Computed values

We ran PET-OMat-S (machine-learned potential) on In<sub>4</sub>Mn (space group Im-3m) and found that its highest zone-centre vibration of the computed cell is 234.2 cm⁻¹.
When OsK<sub>2</sub>O<sub>2</sub>Br<sub>2</sub>Cl<sub>2</sub> (space group Fmmm) is calculated with MACE-MPA-0+D3(BJ) (machine-learned potential), the highest zone-centre vibration of the computed cell is 901.1 cm⁻¹.
We ran LDA on Ca3SiO5 (space group P-43m) and found that its highest zone-centre vibration of the computed cell is 929.4 cm⁻¹.
When ordered CsGeTe<sub>0.5</sub>Se<sub>0.5</sub>S<sub>2</sub> (space group P1) is calculated with r²SCAN, the highest zone-centre vibration of the computed cell is 484.4 cm⁻¹ and the energy of mixing from CsGeTeS2 and CsGeSeS2 in the P1 structure is 2.886 meV/atom.
When tetragonal BiAgFr2Br5Cl (space group I4mm) is calculated with r2SCAN+D3(BJ)-ATM, the highest zone-centre vibration of the computed cell is 214.1 cm⁻¹ and the energy of mixing from Fr2AgBiCl6 and Fr2AgBiBr6 in the Fm-3m structure is 2.408 meV/atom.
When AlRuCl<sub>6</sub> (space group R-3m) (+2% uniaxial strain along [0001], other dimensions held) is calculated with r2SCAN+rVV10 (remark: not the ground state), the highest zone-centre vibration of the computed cell is 395.4 cm⁻¹, the largest spin moment on one atom is 0.765 μB, the energy relative to the unstrained cell is 2.724 meV/atom and the uniaxial stress, positive in tension is 1.438 GPa.
We ran r²SCAN on K3NaH2O2Cl2 (space group Pm) and found that its highest zone-centre vibration of the computed cell is 3784 cm⁻¹ and its energy of mixing from K2HOCl and Na2HOCl in the P21/m structure is 12.50 meV/atom.
We ran r²SCAN on SrLiNaSe<sub>2</sub> (space group P3m1) and found that its highest zone-centre vibration of the computed cell is 303.2 cm⁻¹ and its energy of mixing from Li2SrSe2 and Na2SrSe2 in the P-3m1 structure is 27.82 meV/atom.
When CaBaSb (space group I4/mmm) is calculated with r²SCAN, the highest zone-centre vibration of the computed cell is 215.8 cm⁻¹.
When Na<sub>5</sub>RbH<sub>6</sub> (space group P-62m) is calculated with SevenNet-l3i5 (machine-learned potential), the highest zone-centre vibration of the computed cell is 990.8 cm⁻¹.
We ran r2SCAN+D3(BJ)-ATM on LuLiSiCO<sub>6</sub> (space group R3) and found that its highest zone-centre vibration of the computed cell is 1387 cm⁻¹.
When ordered GaAs<sub>0.5</sub>P<sub>0.5</sub> (space group Cmmm) is calculated with PBEsol0+SOC, the highest zone-centre vibration of the computed cell is 400.7 cm⁻¹ and the energy of mixing from GaAs and GaP in the P42/mnm structure is 3.821 meV/atom.
We ran HSE06 on germanium diselenide (space group P-3m1) (remark: doubtful: it relaxed to a cell whose proportions differ from the given one's by over 8%) and found that its highest zone-centre vibration of the computed cell is 311.8 cm⁻¹.
When Ni<sub>2</sub>PtFe (space group F222) is calculated with EAM (force field), the highest zone-centre vibration of the computed cell is 280.3 cm⁻¹.
When molybdenum digermanide (space group P6<sub>2</sub>22) is calculated with MACE-MPA-0 (machine-learned potential), the highest zone-centre vibration of the computed cell is 229.2 cm⁻¹.
When B2 CoTi (space group Pm-3m) is calculated with PET-OMat-S (machine-learned potential), the highest zone-centre vibration of the computed cell is 263.9 cm⁻¹.